Computed values

Pb2O3 (space group P21/c) was studied in r2SCAN+rVV10, where its net magnetic moment μ equals 0.00 μB/atom. Cu5Ga3 (space group Pmm2) was studied in GGA-PBEsol, where its net magnetic moment μ equals 0.00 μB/atom. Within r²SCAN, BaZrNbSe5 (space group P-1) (remark: the magnetic order is undecided) is found to have a net magnetic moment μ of 0.01 μB/atom. Within r2SCAN+U, Na2Ti3F8 (space group C2/m) (remark: the magnetic order is undecided) is found to have a net magnetic moment μ of 0.15 μB/atom. Within r²SCAN, CuPdO2 (space group Pmmm) is found to have a net magnetic moment μ of 0.00 μB/atom. Within r2SCAN+rVV10, YAlAs2 (space group I4/mcm) is found to have a net magnetic moment μ of 0.00 μB/atom. Fr2KSb (space group P4/nmm) was studied in r2SCAN+rVV10, where its net magnetic moment μ equals 0.00 μB/atom. Within r2SCAN+rVV10, Zn2O(CO3) (space group Cmcm) is found to have a net magnetic moment μ of 0.00 μB/atom. Within HSE, Cu5FeO4 (space group C2) is found to have a net magnetic moment μ of 0.00 μB/atom. Within r²SCAN, CoNi5GeTe2 (space group I4mm) is found to have a net magnetic moment μ of 0.00 μB/atom. Ti5VCrBi (space group Pmm2) was studied in r²SCAN, where its net magnetic moment μ equals 0.00 μB/atom. ZrNbSi2 (space group P21/m) was studied in r²SCAN, where its net magnetic moment μ equals 0.00 μB/atom. Within r²SCAN, SrScO (space group P2/m) is found to have a net magnetic moment μ of 0.00 μB/atom. MgTi3Se6 (space group P-31m) was studied in r2SCAN+rVV10 (remark: the magnetic order is undecided), where its net magnetic moment μ equals 0.20 μB/atom. Within HSE06+D3, PtGa2SiS6 (space group P42/m) is found to have a net magnetic moment μ of 0.00 μB/atom. Ru2VO7 (space group P42/mmc) was studied in r2SCAN+rVV10, where its net magnetic moment μ equals 0.00 μB/atom. Hf3Fe2CuSn3 (space group P-62m) was studied in GGA-PBEsol, where its net magnetic moment μ equals 0.00 μB/atom. NiMoO3 (space group P1) was studied in r2SCAN+U, where its net magnetic moment μ equals 0.00 μB/atom. LiGa4GeSb3 (space group P-43m) was studied in r2SCAN+D4, where its net magnetic moment μ equals 0.00 μB/atom. Mn4Cu (space group I4/mmm) was studied in r²SCAN, where its net magnetic moment μ equals 0.00 μB/atom. Within r2SCAN+U, MgV3Si2O8 (space group C2/c) is found to have a net magnetic moment μ of 0.00 μB/atom. Within r²SCAN, NdZr3Ta2 (space group P-3m1) (remark: 4f moments left out) is found to have a net magnetic moment μ of 0.00 μB/atom. Within r2SCAN+rVV10, AgSi3As5 (space group C2/m) is found to have a net magnetic moment μ of 0.00 μB/atom. RbCr8O16 (space group P4/n) was studied in r²SCAN, where its net magnetic moment μ equals 0.68 μB/atom. Within r2SCANh, MgBeTe2 (space group I-42d) is found to have a net magnetic moment μ of 0.00 μB/atom. Within r²SCAN, ScMgAg (space group P-62m) is found to have a net magnetic moment μ of 0.00 μB/atom. TlBiTe2 (space group R-3m) was studied in r²SCAN, where its net magnetic moment μ equals 0.00 μB/atom. SrNdCo3 (space group Cmc21) was studied in r²SCAN (remark: 4f moments left out), where its net magnetic moment μ equals 0.00 μB/atom. SrCaMnGeO6 (space group Pc) was studied in r²SCAN (remark: the magnetic order is undecided), where its net magnetic moment μ equals 0.30 μB/atom. Within r2SCAN+rVV10, AsS2 (space group P21) is found to have a net magnetic moment μ of 0.00 μB/atom. Within r²SCAN, Cu5RuO4 (space group C2/c) is found to have a net magnetic moment μ of 0.00 μB/atom. Within r²SCAN, Ni6Pd9In (space group P4/mmm) (remark: the magnetic order is undecided) is found to have a net magnetic moment μ of 0.48 μB/atom.